When tetragonal Na3PS4 [P-421c] is calculated with r2SCAN, the theoretical density is 2.24 g/cm³, the energy relative to competing phases is -44 meV per atom and the cohesive energy per atom is 3.36 eV atom⁻¹. When Na3PS4 (cubic, I-43m) is measured, the density is 2.2 g/cm³ (approximate value).
We ran r2SCAN on the (001) surface of Ba8Sr7MgTi16O48 [I4/mmm] (remark: perhaps lowered by a distortion) and found that its surface energy γ is 1.20 J m⁻².
When Mn4FeSn3 [P-31m] is calculated with r2SCAN, the shear modulus of elasticity is 33 GPa and the modulus of elasticity in tension is 83 GPa.
We ran r2SCAN on Pd5HgSb [P4/mmm] and found that its cell volume per atom is 17.4 Å^3/atom.
When monoclinic Nb4 Zr1 [No. 12] is calculated with r2SCAN, the theoretical density is 8.13 g/cm³, the energy relative to competing phases is 64 meV per atom, the cohesive energy per atom is 6.22 eV atom⁻¹ and the N(E_F) is 1.49 per eV per atom.
We ran r2SCAN on the (001) surface of Tb2NiRh2 [Cmce] (no spin) and found that its surface energy γ is 1.55 J m⁻².
When tetragonal N4 O1 Ti8 (100) [No. 115] is calculated with r2SCAN, the ΔE_F* (r2SCAN) is -2.816 eV.
When monoclinic Mn3 Ni2 O8 (100) [No. 12] is calculated with the study of adsorption in HSE06 (starting from r2SCAN's structures), the HSE06 adsorption energy of H is -0.70 eV.
We ran HSE06 on triclinic La8 O24 Rh1 Sc7 [No. 2] and found that its computed energy gap is 4.04 eV.
We ran r2SCAN on monoclinic lead hexafluorozirconate [No. 12] and found that its shear modulus of elasticity is 23 GPa and its modulus of elasticity in tension is 58 GPa.
When cubic S3 Se1 Zn4 [No. 215] is calculated with r2SCAN+rVV10, the formation energy per atom is -0.93 eV atom⁻¹.
We ran r2SCAN on TaMn₂ Laves phase and found that its computed energy gap is 0.00 eV.
When Li at the Mg position in orthorhombic Cd3 Mg1 Te4 [No. 38] is calculated with the study of a defect (r2SCAN+rVV10, against HSE06's band edges), the mid-gap defect formation energy in the most favourable chemical-potential limit is 0.19 eV.
We ran r2SCAN+rVV10 on a neutral S vacancy in trigonal Hg1 Pt2 S3 [No. 164] and found that its net magnetic moment of the vacancy supercell relative to the pristine supercell is 0.00 Bohr magnetons.
When trigonal Ag8 Al7 O16 W1 [No. 164] is calculated with r2SCAN, the formation energy per atom is -2.00 eV atom⁻¹.
When rhombohedral Bi2 Ge1 Te4 [No. 160] is calculated with r2SCAN+D4, the bulk modulus B_0 is 31 GPa.